| crystal | symmetry | case | method | remark | result | lab value |
|---|---|---|---|---|---|---|
| Mo2ZrB2 | I4/mmm | - | GGA-PBEsol | - | average DOS within approximately ±0.2 eV of the Fermi level 0.340 states/eV per atom; direction-averaged Drude plasma frequency 5.585 eV; ab-plane unscreened plasma frequency 5.735 eV; Drude ħω_p (c-axis component) 5.273 eV; orientationally averaged ρλ figure of merit 10.87 10⁻¹⁶ Ω m²; (ρλ)_ab 10.34 10⁻¹⁶ Ω m² | - |
| Ta4C | I4_1/amd | on the lattice of V4C | AM05 | - | average DOS within approximately ±0.2 eV of the Fermi level 0.571 states/eV per atom | - |
| ZnPtZr | P-62m | - | GGA-PBEsol | - | average DOS within approximately ±0.2 eV of the Fermi level 0.616 states/eV per atom; Hill-averaged shear modulus G_H 55.24 GPa; Young's modulus E in the Hill approximation 149.0 GPa; C11 249.9 GPa; C12 131.0 GPa; C13 140.0 GPa | - |
| InAgAuCa | F-43m | - | MS1 | - | average DOS within approximately ±0.2 eV of the Fermi level 0.380 states/eV per atom; mean carrier speed at the Fermi energy 9.293 10⁵ m/s | - |
| GeTe | P3m1 | - | HSE | - | average DOS within approximately ±0.2 eV of the Fermi level 0.077 states/eV per atom | - |
| AgAuSc | I4mm | - | OFR2 | - | average DOS within approximately ±0.2 eV of the Fermi level 0.361 states/eV per atom; mean carrier speed at the Fermi energy 5.534 10⁵ m/s | - |
| Nb3B2 | P4/mbm | - | r²SCAN+D3(BJ)+SOC | - | average DOS within approximately ±0.2 eV of the Fermi level 0.266 states/eV per atom | - |
| V2TaSn | Cmcm | -2.25% biaxial strain in the (001) plane, other dimensions held | BEEF-vdW | - | average DOS within approximately ±0.2 eV of the Fermi level 0.901 states/eV per atom; energy difference ΔE with respect to the unstrained lattice 20.68 meV per atom; mean in-plane stress (negative in compression) -9.133 GPa | - |
| Sc2NO | R-3m | - | BEEF-vdW | - | average DOS within approximately ±0.2 eV of the Fermi level 0.294 states/eV per atom; mean carrier speed at the Fermi energy 6.103 10⁵ m/s; direction-averaged Drude plasma frequency 5.413 eV; ab-plane unscreened plasma frequency 5.733 eV; Drude ħω_p (c-axis component) 4.709 eV; orientationally averaged ρλ figure of merit 11.28 10⁻¹⁶ Ω m² | - |
| β-Sn | I41/amd | -0.8% biaxial strain in the (100) plane | GGA-PBEsol | - | average DOS within approximately ±0.2 eV of the Fermi level 0.464 states/eV per atom; mean carrier speed at the Fermi energy 12.92 10⁵ m/s; energy difference ΔE with respect to the unstrained lattice 0.698 meV per atom; mean in-plane stress (negative in compression) -0.591 GPa | - |
| As2Al2N3P | Pmm2 | - | r²SCAN+rVV10 | - | average DOS within approximately ±0.2 eV of the Fermi level 0.038 states/eV per atom | - |
| Ni3WTi4 | P4/mmm | - | HSE | - | average DOS within approximately ±0.2 eV of the Fermi level 0.783 states/eV per atom | - |
| TiS2 | P63mc | - | LDA | - | average DOS within approximately ±0.2 eV of the Fermi level 0.257 states/eV per atom | - |
| CoInSi | P21/m | +2% biaxial strain in the (010) plane | r²SCAN | - | average DOS within approximately ±0.2 eV of the Fermi level 0.518 states/eV per atom; energy difference ΔE with respect to the unstrained lattice 8.055 meV per atom; mean in-plane stress (negative in compression) 4.014 GPa | - |
| Cu2Sb-type manganese aluminum germanide | P4/nmm | +2% uniaxial strain along [001], other dimensions held | r²SCAN-L | - | average DOS within approximately ±0.2 eV of the Fermi level 0.340 states/eV per atom; near-E_F spin polarization 32.54 %; maximum local spin moment 2.331 μB | unstrained MnAlGe (Cu2Sb type, P4/nmm): ordered moment = 1.7 μB (for Mn, M(I) site) |
| AuPt2 | P-3m1 | - | LDA | - | average DOS within approximately ±0.2 eV of the Fermi level 1.155 states/eV per atom; mean carrier speed at the Fermi energy 4.267 10⁵ m/s | - |
| MoTaN2 | Pmm2 | - | HISS+SOC | - | average DOS within approximately ±0.2 eV of the Fermi level 0.280 states/eV per atom; mean carrier speed at the Fermi energy 5.589 10⁵ m/s | - |
| nickel monophosphide | Cmcm | - | MS2 | doubtful: the average over energy may be far from the value at the Fermi level itself, and can even change the other way | average DOS within approximately ±0.2 eV of the Fermi level 0.383 states/eV per atom | - |
| molybdenum monoarsenide | P4/nmm | on the lattice of MoSi | GGA-PBEsol | - | average DOS within approximately ±0.2 eV of the Fermi level 0.448 states/eV per atom; mean carrier speed at the Fermi energy 6.016 10⁵ m/s; direction-averaged Drude plasma frequency 6.267 eV; ab-plane unscreened plasma frequency 6.515 eV; Drude ħω_p (c-axis component) 5.739 eV; orientationally averaged ρλ figure of merit 8.722 10⁻¹⁶ Ω m² | - |
| Al3Ni2 | Immm | -2% biaxial strain in the (100) plane | LDA | - | average DOS within approximately ±0.2 eV of the Fermi level 0.413 states/eV per atom | - |
| RhHf2Mg | P4mm | at 6 GPa | HISS | - | average DOS within approximately ±0.2 eV of the Fermi level 0.372 states/eV per atom; mean carrier speed at the Fermi energy 4.481 10⁵ m/s | - |
| TiCuAl2 | P4/mmm | - | LDA | - | average DOS within approximately ±0.2 eV of the Fermi level 0.446 states/eV per atom; mean carrier speed at the Fermi energy 4.650 10⁵ m/s | - |
| Al4Ga3ZnCa2 | P-4m2 | - | GGA-PBEsol | - | average DOS within approximately ±0.2 eV of the Fermi level 0.185 states/eV per atom | - |
| Pb2ZnBeSb3P | P1 | - | SG4 | - | average DOS within approximately ±0.2 eV of the Fermi level 0.147 states/eV per atom | - |
| cubic perovskite MoBaO3 | Pm-3m | +3.6% biaxial strain in the (001) plane, other dimensions held | LDA (VWN) | - | average DOS within approximately ±0.2 eV of the Fermi level 0.432 states/eV per atom | - |
| ZrSc2MgO | P4/mmm | - | r²SCAN | - | average DOS within approximately ±0.2 eV of the Fermi level 0.625 states/eV per atom; direction-averaged Drude plasma frequency 3.640 eV; ab-plane unscreened plasma frequency 3.344 eV; Drude ħω_p (c-axis component) 4.170 eV; orientationally averaged ρλ figure of merit 14.63 10⁻¹⁶ Ω m²; (ρλ)_ab 17.18 10⁻¹⁶ Ω m² | - |
| SnAu6W | P4/mmm | - | LAK | - | average DOS within approximately ±0.2 eV of the Fermi level 0.469 states/eV per atom | - |
| Ga2ZnMgSr | I-4m2 | - | GGA-PBEsol | - | average DOS within approximately ±0.2 eV of the Fermi level 0.420 states/eV per atom; Hill-averaged shear modulus G_H 33.35 GPa; Young's modulus E in the Hill approximation 82.04 GPa; C11 91.11 GPa; C12 23.26 GPa; C13 34.83 GPa | - |
| ZnNiPtTi | I-4m2 | -1.5% uniaxial strain along [100] | HSE | doubtful: the average over energy may be far from the value at the Fermi level itself, and can even change the other way | average DOS within approximately ±0.2 eV of the Fermi level 0.111 states/eV per atom | - |
| Nb3Zr | Fm-3m | - | vdW-DF-cx | - | average DOS within approximately ±0.2 eV of the Fermi level 1.675 states/eV per atom; mean carrier speed at the Fermi energy 4.488 10⁵ m/s | - |
| AlCu | Pm | - | LDA | - | average DOS within approximately ±0.2 eV of the Fermi level 0.275 states/eV per atom | - |
| Hf2PtSe4Te2 | P3m1 | - | rVV10 | - | average DOS within approximately ±0.2 eV of the Fermi level 0.178 states/eV per atom; Hill-averaged shear modulus G_H 20.96 GPa; Young's modulus E in the Hill approximation 52.42 GPa; C11 102.0 GPa; C12 26.29 GPa; C13 16.22 GPa | - |